Computed values

According to r2SCAN+rVV10, the reaction Si-O + HF → Si-F + H-O of one molecule with one Si-O bond in Si28B6P4O75 glass (a borophosphosilicate with Si, B and P in the atomic proportions 14:3:2) (pre-reaction complex at one 1.6 Å bond chosen for a low-energy transition state, attacked Si bonded to 4 O, leaving O bonded to 2 Si, Si–O–Si angle 138°) (remark: the glass is a bond-switching model) has a QTAIM charge of the attacked Si center of 3.26 e, an AIM charge on the departing oxygen atom of -1.63 e, a net atomic charge of the molecule's F from Bader analysis of -0.80 e and a Bader effective charge of the H atom that undergoes transfer of 0.75 e.
At the spin-polarized r2SCAN+rVV10 on geometries relaxed without spin level, the Cr(001)/P4mm-PbTiO3(001)/Cr(001) junction in short circuit (t_FE = 17 cation layers, TiO2-terminated, BCC Cr strained to the ferroelectric's lattice, sharp interfaces, single domain) (remark: the same calculation in HSE06 missed its lab check; carriers spilled into the film in r2SCAN+rVV10, so barriers and fields reflect a pinned band edge, not the interface) shows a conduction-band offset from the electrode Fermi level (P away from the interface) of 0.24 eV, an electron injection barrier at the electrode to which the polarization points of -0.28 eV, a Schottky barrier for holes Φ_Bp (P away from the contact) of 1.76 eV and a hole barrier height for polarization directed toward the interface of 2.28 eV.
According to PBEsol ΔSCF on r2SCAN+rVV10 geometries, a surface O atom (bonded to H and Ga, and to Ga of the adsorbate; 0.3 Å below the adsorbate-free surface's top heavy atom) beside the adsorbed product of the step O-H* + GaMe3 → O-GaMe2* + CH4 on hydroxylated β-Ga2O3(010) at a terminal OH coverage of 5.8 nm⁻² and a bridging OH coverage of 5.8 nm⁻² (adsorbate coverage of 0.73 per nm²) (remark: its lab check passed, but had no case like this; the product may have lower forms) has an O 1s binding energy (referenced to the vacuum level of the adsorbate-free surface, calibrated to one measured line) of 537.35 eV and a ΔBE(O 1s) vs. the substrate peak of 1.58 eV.
According to r²SCAN, Hf3As2 in Pnma (r2SCAN structure, axes b < c < a) has a Sharvin conductance per unit area through the (111) plane of 0.217 ×10¹⁵ S/m².
According to r²SCAN, the H interstitial complexed with substitutional C on the Si site in α-quartz SiO2 in P3221, trigonal (charge +1, C1 symmetry, atom: the defect's H, with 1 O as neighbours) has a H...O separation to the closest acceptor toward which the O-H bond is directed of 2.18 Å, an O···O distance to the nearest acceptor that the O–H bond points toward of 3.15 Å and a donor–hydrogen–acceptor angle for O–H and the nearest acceptor it faces (O) of 174 degrees.
At the PBEsol level, B2 ZnAu in Pm-3m, cubic (remark: not checked against measurements; the lattice has imaginary phonons at 295 K in one or more functionals) shows an A_FS (sum of spin-up and spin-down) of 37.5 Å⁻², an average Fermi velocity of 15.0 ×10⁵ m/s and a N(E_F) of 0.238 states/(eV atom).
At the ωB97M-V//r2SCAN+rVV10 level, the reaction Hf(NMe2)4 → HfC8H24N4* (in which the surface's N-Si bond parts; Hf(NMe2)4 = tetrakis(dimethylamido)hafnium) on amorphous Si3N4 with 4.3 NH2 and 4.3 NH per nm² (1.16 nm² cell) (remark: r2SCAN+rVV10 missed its lab check on barriers; its edge-sharing tetrahedra may be unusually reactive; one patch of a glass that a learned potential made; the adsorbed molecule has a nearly broken bond; the slab has a lower form) shows an E_a from the adsorbed state of 1.39 eV.
According to HSE06, Cd on Hf's site in monoclinic HfO2 in P21/c (net spin 2 μB at charge +2 and 1 μB at charge +1) (remark: the same atoms are lower as another defect; such energies were too low in their lab check) has a photon energy of vertical emission on electron capture at charge +2, if radiative of 4.38 eV.
According to HSE06 on r2SCAN geometries, an In atom (neighbours O at 2.05, 2.08, 2.12, 2.13 and 2.45 Å; nearest metal Ga at 3.03 Å; 4.11 Å from the defect) at an O vacancy (charge +1; the missing O was bonded to 1 In and 3 Zn; nearest metals Zn at 2.0 Å, In at 2.1 Å, Zn at 2.2 Å, Zn at 2.5 Å and Zn at 3.4 Å) in InGaZnO4 in the amorphous state (remark: not checked against measurements; a learned potential made the glass; it may ionize in a larger cell; this method's Ga and In couplings were 30 to 70% too small in two measured radicals; the isotropic part lacks core polarization; this form is never the stable one in HSE06) has an isotropic part of the ¹¹⁵In hyperfine tensor of 115 MHz, a ¹¹⁵In hyperfine interaction along the principal axis of weakest coupling of 113 MHz, a ¹¹⁵In hyperfine coupling tensor principal component (intermediate in magnitude) of 114 MHz and a ¹¹⁵In hyperfine coupling tensor principal component (largest in magnitude) of 118 MHz.
At the ωB97M-V//ωB97X-D3(BJ) level, the gas-phase reaction Hf(MeCp)2(CH3)2 + SiH3OH → Hf(OSiH3)(MeCp)2(CH3) + CH4 (second reactant: a molecular model of a lone silanol, in its smallest model; surface modeled: silica) shows a κ_Eck at 100 °C for the highest-lying TS of 1.1, a κ_Eck at 200 °C for the highest-lying TS of 1.1, a κ_Eck at 300 °C for the highest-lying TS of 1 and a κ_Eck at 400 °C for the highest-lying TS of 1.
At the rev-vdW-DF2 level, atomic F adsorbed on clean Mo(110) (0.89 adsorbates per nm²) (remark: the same calculation in r2SCAN+rVV10 missed its lab check) shows an adsorbate binding energy E_b (more negative = stronger binding) of -5.19 eV and an E(adsorbate/surface) − E(surface) − ½E(F2) of -4.01 eV.
At the transition-state theory on rev-vdW-DF2//r2SCAN+rVV10 level, the reaction Ge (second layer) + Si (top layer) → Ge (top layer) + Si (second layer) (direct exchange between the top two layers; the two bonded atoms swap places directly, with no adatom or vacancy to help) on clean Si(001)-2×1, strained by −3.0% in its plane (2.22 nm² cell) (remark: not checked against measurements; a bare dimer is flat rather than buckled in some state) shows a log10[k(400 °C)/s⁻¹] of 5.4, a log10[k(600 °C)/s⁻¹] of 7.3, a log10[k(800 °C)/s⁻¹] of 8.5 and a log10[k(1000 °C)/s⁻¹] of 9.3.
At the BEEF-vdW on rescaled rev-vdW-DF2 geometries level, substitutional H at the Mo site 1.1 Å below the Si-terminated (112) surface of tetragonal MoSi2 (H sits at the side of the vacancy, whose formation is included) (remark: the same calculation in rev-vdW-DF2 missed its lab check on pure metals; metastable, as the impurity lies lower away from the site) shows a substitution energy (H taken from gaseous ½ H2, Mo returned to solid Mo) of 3.16 eV and an energy change on moving the impurity to this site from an equivalent site 5.0 Å below the surface of -1.08 eV.
According to scalar-relativistic MP2, an isolated O⁰–Zn⁰ atom pair (lowest-energy state found, zero impact parameter, as a function of c.m. collision energy) (remark: not checked against measurements) has a minimum interatomic separation R_min in a collision at 1000 eV of 0.3898 Å and a minimum interatomic separation R_min in a collision at 3000 eV of 0.2464 Å.
According to r2SCAN-D4//ωB97X-D3(BJ), the gas-phase electron-impact dissociative ionization e + WSCl2 → WSCl⁺ + Cl + 2e (remark: not checked against measurements; a ground state's spin is unsure) has a thermodynamic threshold (T = 0 K) of 12.84 eV.
According to PBEsol on rescaled r2SCAN geometries, the F interstitial in TiSi2 in Fddd, orthorhombic (F2 partial pressure of 1 bar, provided no compound precipitates) (remark: not checked against measurements) has a base-10 logarithm of the solid solubility of fluorine at 100 °C in atoms per matrix atom of -5.8, a base-10 logarithm of the solid solubility of fluorine at 400 °C in atoms per matrix atom of -5.0 and a base-10 logarithm of the solid solubility of fluorine at 800 °C in atoms per matrix atom of -4.5.